1. InGaAl2N4 [P3m1]: SevenNet-l3i5 (machine-learned potential) incompressibility 164 GPa
2. AlB<sub>2</sub>P<sub>2</sub>N [P3m1, #156]: MACE-MPA-0 (machine-learned potential) (remark: doubtful: it relaxed to a cell whose proportions differ from the given one's by over 8%) incompressibility 152 GPa